Computed values

BLYP run on LiCa3MgB3N6 (space group R-3m), +2.4% biaxial strain in the (0001) plane finished: volume per atom = 13.1 Å³ per atom
PBEsol run on hexagonal dicobalt germanide (space group P63/mmc, no. 194), P = 6 GPa finished: volume per atom = 10.8 Å³ per atom
revTPSS run on orthorhombic C3Ge3Sn4 (space group Imm2, no. 44) (remark: doubtful: it includes the strain energy of another functional's geometry) finished: ΔEf = 0.57 eV atom⁻¹
revPBE run on trigonal O6TiZr2 (space group P-3m1, no. 164) finished: theoretical Eg = 1.92 eV
PET-OMat-S (machine-learned potential) run on hexagonal AlTiW (space group P-6m2, no. 187), P = 7.5 GPa finished: volume per atom = 15.4 Å³ per atom
GFN1-xTB (tight binding) run on tetragonal Co3NiSi8 (space group I4/mmm, no. 139), ε_biax = +2% in the (001) plane finished: E_strained − E_unstrained = 5.352 meV per atom, average in-plane stress (tensile positive) = 2.979 GPa
r2SCAN run on CdInGaSe4 (space group I-4), -4.5% biaxial strain in the (110) plane finished: theoretical Eg = 1.42 eV
PBE run on trigonal Bi2GeHg (space group P3m1, no. 156) finished: electronic density of states near the Fermi level (within about 0.2 eV) = 0.476 states/eV per atom, average band velocity magnitude at EF = 4.491 10⁵ m/s
PBEsol+D3 run on monoclinic sodium bismuth disulfide (space group C2/m, no. 12) (remark: doubtful: it includes the strain energy of another functional's geometry) finished: E − E(I41/amd ordering) = -25.41 meV per atom
PBEsol run on zinc-blende SiGe (space group F-43m) finished: Hill-averaged shear modulus GH = 57.49 GPa, Hill-averaged Young's modulus = 139.5 GPa, total energy with respect to the Cm structure = 4.41 meV per atom
PBE+D4 run on orthorhombic AlAs2Ga2Sb (space group Imm2, no. 44) finished: ΔEf = -0.23 eV atom⁻¹
PBE run on AlBN2 (space group P3m1), at 5 GPa finished: lowest zone-center optical phonon frequency (negative if imaginary) = 158.6 1/cm, average high-frequency dielectric constant = 4.798